Simulation summary

We ran HSE06-D3(BJ)//r²SCAN+rVV10 with a CCSD(T) cluster correction on the etch step (*O)3SiF + NH3(g) → (*O)2SiF(NH2) + *OH (NH3 breaking the Si-O back bond) on a-SiO2 with 4.1 surface OH sites per nm² (Si center, neighbors before reaction F (1.58 Å), O (1.60 Å), O (1.61 Å) and O (1.63 Å), scission of the 1.61 Å bond, 1.45 nm² cell) (remark: r2SCAN+rVV10 missed its lab check on barriers; a higher saddle may lie on the way; one patch of a glass that a learned potential made; one site of one small amorphous model; the reference surface relaxed to a lower form; the surface is metastable, as it has a lower form) and found that its activation barrier (from the adsorbed state) is 1.18 eV, its transition-state energy (relative to the separated reactants) is 0.52 eV and its reverse barrier is 1.14 eV.

We ran HSE on self-trapped holes (a peroxide at charge +2) in amorphous In-Zn oxide (In:Zn = 1:1) (on atoms within a few Å of an O site at the top of the valence band, originally bonded to Zn at 1.91 Å, Zn at 1.95 Å, In at 2.09 Å) (remark: a learned potential made the glass; not checked against measurements, and a related check on crystals missed; one site in one model) and found that its transition level below conduction band (+2/0) is 1.47 eV and its transition level above valence band (+2/0) is 0.53 eV.

When the reaction acac* + HI* → Hacac* + I* on Ru(0001) (Hacac: acetylacetone (enol), acac: acetylacetonate) is calculated with r²SCAN+rVV10//rev-vdW-DF2 (remark: not checked against measurements), the reaction energy (each species adsorbed separately) is -1.97 eV.

When Pca2₁ Hf0.5Zr0.5O2 with In on 3.12% and Ta on 3.12% of the cation sites (cell relaxed to zero stress, single Hf15Zr15InTaO64 SQS, all units switched together via the tetragonal structure) is calculated with DFT-LDA (remark: the same calculation in r2SCAN+rVV10 missed its lab check; real films switch at far lower fields), the intrinsic coercive field from the path's steepest slope (forward) is 14.5 MV/cm and the intrinsic coercive field from the path's steepest slope (backward) is 14.5 MV/cm.

When CF3C(O)O adsorbed on Ir(111) is calculated with r²SCAN+rVV10//rev-vdW-DF2 (remark: the same calculation in rev-vdW-DF2 missed its lab check), the formation energy (against H2O(g), CH4(g), HF(g) and H2(g)) is 3.84 eV.

When Mo(321) with adsorbed MoO2 is calculated with rev-vdW-DF2 (remark: this method missed its lab check on binding energies), the harmonic free energy of adsorption at 10 Pa (200 °C) is -6.23 eV, the harmonic free energy of adsorption at 10 Pa (300 °C) is -5.93 eV and the harmonic free energy of adsorption at 10 Pa (400 °C) is -5.64 eV.

When a S-on-O substitution in IGZO [R3m] (ordered structure, O site coordinated by 1 Ga and 3 Zn, neutral charge state, defect concentration 1×10²⁰ cm⁻³) is calculated with HSE06 (partly with r²SCAN force constants) + T-matrix and Boltzmann transport (remark: the same calculation in r2SCAN missed its lab check; the real, disordered material conducts heat much less well), the mean phonon-defect scattering rate from the force-constant change alone (0.5 THz) is 0.0044 ns⁻¹, the mean phonon-defect scattering rate from the force-constant change alone (1 THz) is 0.082 ns⁻¹, the mean phonon-defect scattering rate from the force-constant change alone (1.5 THz) is 0.62 ns⁻¹, the mean phonon-defect scattering rate from the force-constant change alone (2 THz) is 4.0 ns⁻¹, the mean phonon-defect scattering rate from the force-constant change alone (3 THz) is 46 ns⁻¹ and the mean phonon-defect scattering rate from the force-constant change alone (4 THz) is 39 ns⁻¹.

We ran HSE06+rVV10 on r²SCAN+rVV10 geometries on one Ga atom on free-standing monolayer 1H-MoS2 with two neighbouring empty S columns (remark: the same calculation in r2SCAN+rVV10 missed its lab check) and found that its binding energy (at its deepest site, against the free atom, positive if bound) is 3.07 eV, its energy relative to the free atom (at the transition state for passing through) is -2.13 eV, its energy relative to an adatom on the pristine sheet (at its deepest site) is -1.56 eV and its energy relative to an adatom on the pristine sheet (at the transition state for passing through) is -0.62 eV.

We ran r²SCAN+rVV10 on an O atom (bonded to C and Ti, and to Si of the surface; one of 2 alike) of intact adsorbed Ti(OMe)4 on pristine p(2×2)-reconstructed Si(100) with buckled dimers (0.85 nm⁻² coverage) and found that its bond length O-C is 1.44 Å, its bond length O-Ti is 2.09 Å, its bond length O-Si (to the surface) is 1.78 Å and its height above the adsorbate-free surface's top heavy atom is 1.2 Å.

We ran r²SCAN on an O atom (bonded to 2 In and 2 Zn at 1.95 to 2.13 Å) in amorphous InGaZnO_x (In/Ga/Zn molar ratio 3/1/1) (undefected host, quenched structure no. 1) (remark: such values missed their lab check; a learned potential made the glass; the sign means little, as η is near 1) and found that its quadrupole coupling C_Q of ¹⁷O is 3.03 MHz and its field-gradient asymmetry η is 0.93.

We ran r²SCAN-D4//ωB97X-D3(BJ) on the vapor-phase elimination of atomic F from NbF2Cl3 to give NbFCl3 (remark: not checked against measurements) and found that its bond dissociation energy at 0 K is 5.00 eV.

We ran HSE06-D3(BJ)//r²SCAN+rVV10 on (ethylcyclopentadienyl)(pyrrolyl)ruthenium adsorbed on amorphous TiO2 film surface with an areal OH density of 4.1/nm² (slab cell with a surface area of 1.46 nm²) (remark: not checked against measurements; one patch of a glass that a learned potential made) and found that its molecular adsorption energy (negative if bound) is -1.91 eV.

When a slab model of the monoclinic HfO2 (111) surface (P21/c, free-standing, 5 cation layers) (with 5 adsorbed H2O per face in a 49 Å² surface unit cell) is calculated with one-shot HSE06 on r²SCAN+rVV10 orbitals and geometries (remark: not checked against measurements; some molecules are loosely bound and turn easily; sensitive to the arrangement of H), the change in ionisation energy from the bare film (from the bulk band edge, mean of both faces) is -2.01 eV.

When an O vacancy in amorphous In-Ga-Zn oxide (In:Ga:Zn = 2:1:1) (171-atom sample no. 4, Fermi level at the conduction band minimum, against ½O2) is calculated with HSE (remark: a learned potential made the glass; not checked against measurements), the formation energy at the most stable site (charge 0) is 2.47 eV.

When a hydroxylated β-Ga2O3(010) slab with initial terminal and bridging OH densities of 5.8 and 5.8 nm⁻², respectively, and Cl in place of 2.9 OH per nm² (A = 1.37 nm² per surface cell) is calculated with HSE06//r²SCAN+rVV10, the highest occupied level of the slab's upper half (relative to vacuum) is -8.66 eV and the lowest unoccupied level of the slab's upper half (relative to vacuum) is -3.98 eV.

When a vacancy–vacancy defect pair (V_{O}–V_{O}) in wurtzite zinc monoxide (μ_tot(q = +2) = 0 μB, μ_tot(q = +1) = 1 μB) is calculated with DD-r²SCAN + one-dimensional multiphonon theory with HSE06 coupling (remark: one charge is never the lowest (negative U); from an extrapolated curve; near or past the s-wave limit, so it only shows fast capture; such values missed their lab check badly, and real capture can be far faster), the direct multiphonon capture cross-section at 300 K (electron capture at charge +2) is 2.5e-12 cm².